DFT results

formula	space group	system	theory	remark	result
amorphous SiO2 slab bearing 4.1 OH per square nanometer of surface	-	band of the antisymmetric Si-O stretch of OH bonded to Si (mixed with the bend of OH bonded to Si; Si-O stretch of OH bonded to Si; one mode per cell), computational cell 1.5 nm² in area	HSE06-D3(BJ)	not checked against measurements; one small patch, and a learned potential made the glass	IR intensity per cell with the field normal to the surface 0.8 km/mol
Ru(0001)-(1×1)-H with H in all fcc hollows	-	N atom (in C8H23N2Si; bonded to 2 C and Si) of reacted SiH2(NEt2)2 (turned into C8H23N2Si (with H from the slab, on Ru)), at a coverage of 0.63/nm²	r²SCAN+rVV10	other products may be lower	shortest N–C bond length 1.46 Å; largest bond length d(N–C) 1.47 Å; bond length d(N-Si) 1.72 Å; perpendicular height above the outermost heavy atom of the adsorbate-free substrate 3.4 Å
amorphous In-Zn oxide (In:Zn = 5:1)	-	O atom (bonded to 4 In; 3.03 Å from the defect) at an O vacancy holding one H (charge +1; as H on metal; the missing O was bonded to 2 In and 1 Zn; nearest metals Zn at 1.9 Å, In at 2.2 Å, In at 2.5 Å, Zn at 3.2 Å and In at 3.2 Å)	HSE06 on r²SCAN geometries	such values missed their lab check; a learned potential made the glass; the sign means little, as η is near 1	¹⁷O C_Q 2.13 MHz
La/H co-substituted polar orthorhombic ZrO2, La at 3.12% of the cation sublattice and H at 1.56% of the anion sublattice	-	no applied stress, one SQS realization with cell contents Zr31LaO63H	HSE06 on r²SCAN+rVV10 geometries	not checked against measurements	calculated band gap (counting any defect levels) 5.42 eV
amorphous 5:1:3 indium-gallium-zinc oxide	-	O atom (bonded to 3 In at 2.04 to 2.10 Å), quenched structure 5, no defects	DFT (r2SCAN)	such values missed their lab check; a learned potential made the glass	¹⁷O C_Q 3.98 MHz; quadrupole asymmetry parameter η 0.27
(NH2 + H)/AlN(10-10) (one Al-NH2 bond per top Al, one N-H bond per top N)	-	C atom (in C2H5Zn; bonded to 2 H, C and Zn) of the adsorbed product of the step N-H* + ZnEt2 → N-ZnEt* + C2H6, at a coverage of 1.08/nm²	r²SCAN ΔSCF on r²SCAN+rVV10 geometries	its lab check passed, but had no case like this; the product may have lower forms	C 1s core ionization energy (relative to the vacuum level of the surface with no adsorbate, calibrated using one experimental peak) 288.02 eV
Si2N2O (disilicon dinitride oxide)	Cmc2_1, No. 36	aluminum-on-silicon substitution paired with an oxygen vacancy defect (AlSi–VO), charge -1, C1 symmetry, local vibrational mode: the 2nd highest of 2, mostly of atoms other than the defect's Al, in a phonon gap	DFT (r2SCAN)	-	squared amplitude of the normalised mass-weighted eigenvector on one N atom at a distance of 1.85 Å from the defect Al 0.34; squared amplitude of the normalised mass-weighted eigenvector on one N atom at a distance of 1.87 Å from the defect Al 0.24; mode kinetic energy fraction on the larger contributor of 2 nearby Si atoms 0.07; fractional contribution of a nearby silicon atom to the kinetic energy of the mode (lesser of 2 such contributions) 0.06; kinetic energy distribution (KED) fraction for the Al atom in the defect 0.04
acetic acid adsorbed on bare Ag(111)	-	coverage 0.87 per nm², intact	r²SCAN+rVV10	-	Bader charge on the adsorbate (net, positive for electron loss) -0.03 e; Φ(with adsorbate) − Φ(without adsorbate) -0.70 eV